## Ba$_2$CoGa in R3m, with the lattice vectors of Ba$_2$PtGa
PBEsol results
remark: doubtful
mean Fermi velocity: 1.888 10⁵ m/s

## RhAl$_3$S$_6$ in R$\bar{3}$
PET-OMat-S (machine-learned potential) results
elastic constant C44: 49.10 GPa
Poisson's ratio (Hill average): 0.249
longitudinal speed of sound in a polycrystal: 6.616 km/s
transverse speed of sound in a polycrystal: 3.827 km/s
elastic Debye temperature: 483.9 K

## Ti$_3$Zn$_2$Ga in P4/mmm
PET-OMat-S (machine-learned potential) results
lowest optical phonon at the zone centre (negative if imaginary): 101.9 cm⁻¹

## La$_4$P$_3$Se in I4/mmm
PBEsol results
remark: without LO-TO splitting
highest zone-center phonon frequency: 259 cm⁻¹

## MoIrGe in Imma
rVV10 results
remark: doubtful: it includes the strain energy of another functional's geometry
formation energy: 0.04 eV per atom

## SrPdPt$_2$O$_6$ in Cmmm, +4.5% (100) biaxial strain
HSE06 results
energy relative to the unstrained cell: 50.95 meV/atom
mean in-plane stress, positive in tension: 14.22 GPa

## InSbO$_3$ in R3m
PET-OMat-S (machine-learned potential) results
shear modulus (Hill average): 21.43 GPa
Young's modulus (Hill average): 58.28 GPa
elastic constant C11: 142.4 GPa
elastic constant C12: 87.38 GPa
elastic constant C13: 32.03 GPa
elastic constant C33: 84.66 GPa

## NaLiSnF6 in P312
r2SCAN results
static dielectric constant: 6.6